DFT results

molybdenum zirconium titanium silicide MoZr2TiSi8 (Amm2, orthorhombic), applied [100]–[001] shear of +2.4% by r2SCAN meta-GGA → ⟨d_NN⟩ 2.513 Å, shortest Si nearest-neighbour distance 2.360 Å, longest Si–X distance (X = first-shell neighbor) 3.174 Å
Co3Pt2Ni3 (P-4m2), +1% biaxial strain in the (001) plane by CHGNet 0.3.0 (machine-learned potential) → elastic strain energy 0.798 meV atom⁻¹, half-trace of the in-plane stress tensor (compression negative) 1.041 GPa
Hf2S3Se, two-dimensional (2D) nanosheet by HSE06 hybrid DFT → calculated VBM–CBM gap 1.77 eV
TaMo3N4 (P2/m) by DFT-LDA (remark: doubtful: it includes the strain energy of another functional's geometry) → E_form -0.98 eV atom⁻¹
strontium hafnium tin oxide Sr2HfSnO6 (I4/m, tetragonal), -3% axial strain in the [110] direction by DFT (PBE) → conduction-band effective mass 0.39 mₑ
yttrium scandium gallium nitride Y6ScGaN8 (P2/m, monoclinic), (001)-plane biaxial strain: +2.4% by DFT (PBEsol) (remark: doubtful: the gap is so narrow that the bands may be inverted) → conduction-band effective mass 0.19 mₑ
Ge4SSe2Te (Pm, monoclinic), +4.5% uniaxial deformation along [010], cell otherwise fixed by HSE06@PBE → calculated VBM–CBM gap 0.94 eV
cubic SrF2 by PBE0 → calculated VBM–CBM gap 9.82 eV
titanium vanadium oxide TiV3O8 (P2/m, monoclinic) by SCAN → magnetization M 0.25 μB/atom
Cu3PS4 (Pm, monoclinic), (001)-plane biaxial strain: -1.6% by DFT-LDA → density of states within about 0.2 eV of the Fermi energy 0.349 states/eV per atom, elastic strain energy 5.176 meV atom⁻¹, half-trace of the in-plane stress tensor (compression negative) -3.133 GPa
PbGeCS (P3m1, trigonal) by PBE+D3 (remark: doubtful) → density of states within about 0.2 eV of the Fermi energy 0.057 states/eV per atom
CdCoSeTe (Cm, monoclinic) by PET-OMat-S (machine-learned potential) → atomic volume 28.0 Å³ per atom
CoAl (R-3m), spins alternating (0001) planes by DFT (PBE) (remark: doubtful: it includes the strain energy of another functional's geometry) → E − E(FM start) -8.47 meV per Co atom
ruthenium platinum nickel germanide RuPt2NiGe4 (Pm, monoclinic) by PET-OMat-S (machine-learned potential) (remark: without LO-TO splitting) → highest phonon wavenumber at q = 0 (without LO–TO splitting) 261 cm^-1
barium calcium hafnium oxide BaCaHf2O6 (Pmm2, orthorhombic), at 6 GPa by DFT (PBEsol) → a 4.070 Å, b lattice parameter 5.762 Å, unit-cell parameter c 5.824 Å, mass per unit volume 7.664 g/cc, ⟨d_NN⟩ 2.136 Å, shortest Ba nearest-neighbour distance 2.826 Å
B2NP (P-6m2, hexagonal) by DFT-LDA → second-order elastic constant C33 34.48 GPa, second-order elastic constant C44 12.15 GPa
InBNAs (P3m1, trigonal) by DFT-LDA → Hill-averaged shear modulus G_H 70.07 GPa, modulus of elasticity (Hill average) 177.6 GPa, second-order elastic constant C11 235.7 GPa, second-order elastic constant C12 71.50 GPa, second-order elastic constant C13 50.39 GPa, second-order elastic constant C33 337.9 GPa
ThFe2 (Fd-3m), on the lattice of ThOs2 by DFT-LDA → density of states within about 0.2 eV of the Fermi energy 1.323 states/eV per atom, electron spin polarization in an energy window around E_F -61.01 %, largest atomic spin magnetic moment 1.892 μB
Ir3Te5Se (Cm, monoclinic), (010)-plane biaxial strain: -0.8% by DFT (PBE) → longest Ir–X distance (X = first-shell neighbor) 2.730 Å, ε_zz (z normal to the (010) plane) 0.523 %
SrGeCO (P3m1, trigonal) by DFT-LDA → conduction-band effective mass 0.18 mₑ
zirconium tungsten molybdenum nitride ZrWMo2N4 (P-3m1, trigonal) by revTPSS → density of states within about 0.2 eV of the Fermi energy 0.369 states/eV per atom
Cs2ZrBr3I3 (R3m) by DFT (PBEsol) → E_form -1.66 eV atom⁻¹
orthorhombic FeSe (Cmme), -0.75% biaxial strain in the (001) plane by r²SCAN+rVV10 → magnetization M 0.00 μB/atom
M'-YTaO4 (P2/c, monoclinic), (010)-plane biaxial strain: +2% by DFT (PBE) (remark: doubtful: the result may have an error that comes from the set-up or the analysis) → conduction-band effective mass 1.81 mₑ
InGaS2 (P-6m2) by PBEsol+D3 (remark: doubtful: it includes the strain energy of another functional's geometry) → E_form -0.65 eV atom⁻¹
ZnCdIn4Se8 (C2), +1% uniaxial strain along [001], other dimensions held by HSE06@PBE → calculated VBM–CBM gap 1.74 eV
BN (Fmm2, orthorhombic), (010)-plane biaxial strain: +1.5% by rev-vdW-DF2 → longest N–X distance (X = first-shell neighbor) 1.471 Å, ε_zz (z normal to the (010) plane) 0.109 %
Ge3Si3N8 (Pm, monoclinic), (100) in-plane biaxial strain of -1.5%, no out-of-plane cell relaxation by DFT-LDA → calculated VBM–CBM gap 3.68 eV
Hf2PtS5Se, two-dimensional (2D) nanosheet, in-plane uniaxial ε = +1%, ⊥ shortest lattice translation by MACE-MPA-0 (machine-learned potential) → elastic strain energy 0.555 meV atom⁻¹, uniaxial membrane stress (negative in compression) 0.485 N/m
TaSi3Ge4 (P-43m) by DFT (PBE) (remark: without LO-TO splitting) → highest phonon wavenumber at q = 0 (without LO–TO splitting) 349 cm^-1
Nb-Ru-Pt compound NbRu2Pt (Fm-3m, cubic) by PET-MAD-S 1.6 (machine-learned potential) → E_form -0.17 eV atom⁻¹
KBiHf2O6 (Pmm2), +1.5% uniaxial strain along [010] by r2SCAN meta-GGA → atomic volume 14.1 Å³ per atom